First-principles data

## Ruddlesden-Popper Ba5Hf4O13, stress-free, space group I4/mmm
r²SCAN+rVV10 results
remark: not checked against measurements
average distance from Ba to its bonded neighbors: 2.909 Å
d_min of Ba bonds: 2.639 Å
effective number of neighbours coordinating barium: 10.7
largest Ba displacement magnitude u_max from ideal positions: 0.06 Å
average distance from Hf to its bonded neighbors: 2.083 Å
d_min of Hf bonds: 2.075 Å